When GaSiGe₂C₃N (Pm) is calculated with PBEsol, the average volume per atom is 11.4 Å³/atom.
When FeMn (Pm3̄m) is calculated with MACE-MPA-0 (machine-learned potential), the average volume per atom is 11.1 Å³/atom.
When HfPtO₄ (Cmmm) (starting from the P2/m structure) is calculated with rev-vdW-DF2, the average volume per atom is 11.8 Å³/atom.
We ran rev-vdW-DF2 on Bi₄S₃Te₃ (Cm) (remark: doubtful: it relaxed to a cell whose proportions differ from the given one's by over 8%) and found that its average volume per atom is 30.1 Å³/atom.